{"compound": "a-SiOC (9 at.% C, H-free, Si₄₂C₁₀O₆₄ supercell)", "system": "one NH3 molecule, one amorphous cell, at its Si9O9 ring bottleneck, nearest atom 2.39 Å from the center in the gas-free matrix, minimum penetrant–matrix distance H–O 2.17 Å", "method": "transition-state theory on r2SCAN+rVV10", "remark": "not checked against measurements; the glass is a bond-switching model; for the intact gas, which may also react with the glass; uncertain by an order of magnitude or more; a real film may be far more permeable", "decadic logarithm of the gas permeability coefficient in mol·m⁻¹·s⁻¹·Pa⁻¹ for that cell at infinite dilution and 200 °C": -16.1, "decadic logarithm of the gas permeability coefficient in mol·m⁻¹·s⁻¹·Pa⁻¹ for that cell at infinite dilution and 400 °C": -15.8, "decadic logarithm of the gas permeability coefficient in mol·m⁻¹·s⁻¹·Pa⁻¹ for that cell at infinite dilution and 900 °C": -15.4}
{"compound": "methylated silica glass (SiCOH) with equal numbers of methyl groups and Si atoms (simulation cell Si₂₂C₂₂O₃₃H₆₆)", "system": "one He atom", "method": "transition-state theory on r2SCAN+rVV10", "remark": "not checked against measurements; the glass is a bond-switching model; uncertain by an order of magnitude or more; a real film may be far more permeable; in some cells the top is approximate, as no saddle converged", "log10 permeability in mol/(m s Pa) at 25 °C (dilute-gas limit, median of 5 cells)": -16.4, "log10 permeability in mol/(m s Pa) at 200 °C (dilute-gas limit, median of 5 cells)": -15.1, "log10 permeability in mol/(m s Pa) at 400 °C (dilute-gas limit, median of 5 cells)": -14.4}
{"compound": "low-density amorphous SiO₂ network", "system": "one He atom, one amorphous cell, at its Si8O8 ring bottleneck, nearest atom 2.31 Å from the center in the gas-free matrix, minimum penetrant–matrix distance He–O 2.44 Å", "method": "transition-state theory on r2SCAN+rVV10", "remark": "not checked against measurements; the glass is a bond-switching model; may be far too high, as there is hardly a barrier; uncertain by an order of magnitude or more; a real film may be far more permeable", "decadic logarithm of the gas permeability coefficient in mol·m⁻¹·s⁻¹·Pa⁻¹ for that cell at infinite dilution and 25 °C": -15.1, "decadic logarithm of the gas permeability coefficient in mol·m⁻¹·s⁻¹·Pa⁻¹ for that cell at infinite dilution and 200 °C": -14.3, "decadic logarithm of the gas permeability coefficient in mol·m⁻¹·s⁻¹·Pa⁻¹ for that cell at infinite dilution and 400 °C": -13.8, "decadic logarithm of the gas permeability coefficient in mol·m⁻¹·s⁻¹·Pa⁻¹ for that cell at infinite dilution and 900 °C": -13.3}
{"compound": "organosilicate glass (SiCOH) with CH2 as a quarter of its bridges (modelled as Si32C16O48H32)", "system": "one triplet O2 molecule", "method": "transition-state theory on r2SCAN on r2SCAN+rVV10 geometries", "remark": "not checked against measurements; the glass is a bond-switching model; the search can miss sites where the gas takes an electron or reacts; uncertain by an order of magnitude or more; a real film may be far more permeable", "log10 permeability in mol/(m s Pa) at 25 °C (dilute-gas limit, median of 5 cells)": -25.6, "log10 permeability in mol/(m s Pa) at 200 °C (dilute-gas limit, median of 5 cells)": -21.5, "log10 permeability in mol/(m s Pa) at 400 °C (dilute-gas limit, median of 5 cells)": -19.4}
{"compound": "Si₂₈B₆P₄O₇₅ glass (a borophosphosilicate with Si, B and P in the atomic proportions 14:3:2)", "system": "one H2 molecule, at the limiting constriction of one cell, ringed by 5 Si, 3 B, 2 P and 10 O atoms, centre 1.93 Å from the nearest atom of the unperturbed matrix, nearest contact H–O at 2.23 Å", "method": "transition-state theory on r2SCAN+rVV10", "remark": "not checked against measurements; the glass is a bond-switching model; uncertain by an order of magnitude or more; a real film may be far more permeable", "decadic logarithm of the gas permeability coefficient in mol·m⁻¹·s⁻¹·Pa⁻¹ for that cell at infinite dilution and 25 °C": -21.6, "decadic logarithm of the gas permeability coefficient in mol·m⁻¹·s⁻¹·Pa⁻¹ for that cell at infinite dilution and 200 °C": -18.6, "decadic logarithm of the gas permeability coefficient in mol·m⁻¹·s⁻¹·Pa⁻¹ for that cell at infinite dilution and 400 °C": -17.0, "decadic logarithm of the gas permeability coefficient in mol·m⁻¹·s⁻¹·Pa⁻¹ for that cell at infinite dilution and 900 °C": -15.4}
{"compound": "non-crystalline Si₄O₅N₂", "system": "one CO2 molecule, at the bottleneck of one simulation cell, within a ring of 8 Si, 3 N and 5 O, centered 1.88 Å from the nearest atom of the unperturbed glass, shortest contact C···O 2.39 Å", "method": "transition-state theory on r2SCAN+rVV10", "remark": "not checked against measurements; a learned potential made the glass; for the intact gas, which may also react with the glass; uncertain by an order of magnitude or more; a real film may be far more permeable", "decadic logarithm of the gas permeability coefficient in mol·m⁻¹·s⁻¹·Pa⁻¹ for that cell at infinite dilution and 25 °C": -34.1, "decadic logarithm of the gas permeability coefficient in mol·m⁻¹·s⁻¹·Pa⁻¹ for that cell at infinite dilution and 200 °C": -27.4, "decadic logarithm of the gas permeability coefficient in mol·m⁻¹·s⁻¹·Pa⁻¹ for that cell at infinite dilution and 400 °C": -24.0, "decadic logarithm of the gas permeability coefficient in mol·m⁻¹·s⁻¹·Pa⁻¹ for that cell at infinite dilution and 900 °C": -20.4}
{"compound": "Si₂₇C₁₈O₄₅H₅₄ supercell representing low-k OSG (SiCOH) with 2 terminal methyls per 3 Si", "system": "one H2O molecule, in the limiting constriction of one cell, whose centre lies 2 Å from the nearest atom of the undistorted network, shortest contact 2.08 Å for H···H", "method": "transition-state theory on r2SCAN+rVV10", "remark": "not checked against measurements; the glass is a bond-switching model; may hold only below about 10^5 Pa; a lower path may be missing; uncertain by an order of magnitude or more; a real film may be far more permeable", "decadic logarithm of the gas permeability coefficient in mol·m⁻¹·s⁻¹·Pa⁻¹ for that cell at infinite dilution and 25 °C": -13.9}
{"compound": "hydrogenated amorphous silicon carbonitride (a-SiCN:H, 39 at.% H, Si₃₆N₂₂C₂₈H₅₄ cell)", "system": "one He atom, at the diffusion bottleneck of one supercell, ring containing 13 Si, 10 C and 3 N, centred 1.98 Å from the nearest atom of the undistorted network, closest approach He···H 2.04 Å", "method": "transition-state theory on r2SCAN+rVV10", "remark": "not checked against measurements; the glass is a bond-switching model; uncertain by an order of magnitude or more; a real film may be far more permeable", "decadic logarithm of the gas permeability coefficient in mol·m⁻¹·s⁻¹·Pa⁻¹ for that cell at infinite dilution and 25 °C": -15.7, "decadic logarithm of the gas permeability coefficient in mol·m⁻¹·s⁻¹·Pa⁻¹ for that cell at infinite dilution and 200 °C": -14.7, "decadic logarithm of the gas permeability coefficient in mol·m⁻¹·s⁻¹·Pa⁻¹ for that cell at infinite dilution and 400 °C": -14.1}